Computed values

## CdZnPF [P-6m2], Se substituting for P, 1 in 8
DFT-LDA results
density of states N(E) averaged over approximately EF ± 0.4 eV: 0.051 states/eV per atom

## iron carbide (Fe₃C), (100) film, ca. 8 Å thick, outermost iron exchanged for cobalt
revPBE results
magnetization M: 1.47 μB per atom

## MoPAs [#36], (010) surface, 5.8 Å thin film
r2SCAN meta-GGA results
remark: doubtful: it includes the strain energy of another functional's geometry
specific surface energy: 1.06 J m-2

## gallium phosphide (GaP) [#166], neutral P vacancy defect (Vac_P), (0001) biaxial strain ε = +0.75%, 28-atom cell, P-rich limit
GGA-PBEsol results
defect formation energy: 2.62 eV

## silver indium iodide (AgInI₄) [#10]
HSE06 hybrid DFT results
calculated minimum direct band gap: 1.728 eV

## HfSTe [#164]
PBE+D3(BJ) results
V/N: 24.8 A^3/atom

## CaCrO4 [I41/amd]
GGA-PBE results
average ε∞: 3.553

## Li-Mg compound Li₄Mg [#12]
GGA-PBEsol results
V/N: 20.2 A^3/atom

## orthorhombic SrCuO₂, neutral interstitial Li (Liᵢ), 32 atoms per supercell, pure elements as reference
SevenNet-0 (machine-learned potential) results
defect formation energy: -1.07 eV

## MoSTe [#156]
rVV10 results
unit-cell edge length a: 3.401 angstrom
lattice parameter c: 26.64 angstrom

## Ge [#164], neutral vacancy (Vac_Ge), 36-atom supercell
DFT-LDA results
net spin magnetisation per cell: 0.000 Bohr magnetons
largest local magnetic moment (spin contribution): 0.000 Bohr magnetons

## In₂Ga₂P₃As [#38]
GGA-PBEsol results
hole eff. mass (directional harmonic avg.): 0.117 m₀
Voigt–Reuss–Hill shear modulus: 38.38 GPa
VRH-averaged elastic modulus E: 97.58 GPa
Poisson's ratio (Hill): 0.271
calculated Vickers hardness (empirical relation): 5.796 GPa
polycrystalline longitudinal sound velocity: 5.054 km s⁻¹

## Y-Au-Pb compound YAuPb [#216], (110) surface, 7.1 Å thin film
revPBE results
density of states N(E) averaged over approximately EF ± 0.2 eV: 0.930 states/eV per atom

## palladium nickel silicide (PdNiSi₂) [#31]
MACE-MPA-0 (machine-learned potential) results
Voigt–Reuss–Hill shear modulus: 66.63 GPa
VRH-averaged elastic modulus E: 175.4 GPa

## Ge₂SiN₄ [#9], neutral Ge antisite on the Si site (Ge_Si), 28 atoms per supercell, pure elements as reference
MACE-MPA-0+D3(BJ) (machine-learned potential) results
defect formation energy: 2.31 eV

## WSeTe [P63mc], sheet, 3 layers
PBE+D3(BJ) results
remark: doubtful
ionization potential: 3.47 eV

## Cs-Au-Sn compound Cs₄Au₇Sn₂ [#166]
GGA-PBE results
density of states N(E) averaged over approximately EF ± 0.4 eV: 0.258 states/eV per atom

## ZnSnAsSb [#160], neutral Sb vacancy defect (Vac_Sb), 28-atom supercell
r2SCAN meta-GGA results
density of states N(E) averaged over approximately EF ± 0.4 eV: 0.202 states/eV per atom

## Al₄As₃P [#215]
LAK results
formation energy: -0.62 eV atom⁻¹

## zinc-blende ZnTe, (110) surface, 8.7 Å thin film
HSE06@PBE results
calculated band gap: 2.62 eV
lab value: bulk ZnTe (sphalerite, F-43m): band gap 2.2 eV

## alpha-TiCl₃ [#148], sheet, 2-layer
DFT-LDA results
electron work function: 5.32 eV

## Ge3N4, (0001) film, about 8 Å thick, with P for the outermost N
GGA-PBE results
ionization potential: 5.73 eV

## lithium iron arsenide (LiFeAs) [#129], neutral As vacancy defect (Vac_As), 24-atom supercell
SCAN results
density of states N(E) averaged over approximately EF ± 0.4 eV: 0.567 states/eV per atom
spin polarisation in the vicinity of the Fermi level: -13.38 %
net spin magnetisation per cell: 19.7 Bohr magnetons
largest local magnetic moment (spin contribution): 2.719 Bohr magnetons

## AgNO₂ [#44], sheet, 1-layer slab
PBE+D3(BJ) results
ionization potential: 6.34 eV